First-principles data

## (111)-oriented TiN with one NH on every N site of the next growth layer, surface N atom (bonded to 3 Ti, and to Al of the adsorbate; level with the adsorbate-free surface's top heavy atom) beside intact adsorbed AlMe2Cl, coverage = 1.08/nm2
PBEsol ΔSCF on r2SCAN+rVV10 geometries results
remark: its lab check passed, but had no case like this; an idealized termination; a bond of the surface opens
N 1s BE (vs. EF, one-point calibration to experiment): 396.08 eV
binding energy offset of the nitrogen 1s photoemission peak from the substrate's own peak: -1.35 eV

## bare Si(111), with adatoms and rest atoms (2×2), N atom (bonded to 2 C and Si, and to Si of the surface) of intact adsorbed SiMe3(NMe2), coverage 0.65 per nm²
PBEsol ΔSCF on r2SCAN+rVV10 geometries results
remark: its lab check passed, but had no case like this; the real surface's full reconstruction is left out
N 1s BE (vs. E_vac of the adsorbate-free surface, one-point calibration to experiment): 405.49 eV

## bare monoclinic HfO2(-111), N atom (in C2H6N; bonded to 2 C, and to Hf of the surface) of the adsorbed product of the step Ta(NMe2)5 → Ta(NMe2)4* + NMe2*, coverage 0.76 per nm²
r2SCAN ΔSCF on r2SCAN+rVV10 geometries results
remark: its lab check passed, but had no case like this; the product may have lower forms
N 1s BE (vs. E_vac of the adsorbate-free surface, one-point calibration to experiment): 402.17 eV